DFT results

r²SCAN predicts that GeO8Sn3 in P-4m2 (under an applied pressure of 10 GPa) has a lowest q = 0 optical phonon frequency ν_opt (minus sign if imaginary) of 46.00 cm⁻¹, an ε_∞ (isotropic average) of 3.649, a n_avg (long-wavelength limit, mean over directions) of 1.910 and a refractive index difference n_e − n_o of 0.019.

HISS predicts that LiMgIrSn in F-43m has a lowest q = 0 optical phonon frequency ν_opt (minus sign if imaginary) of 135.9 cm⁻¹.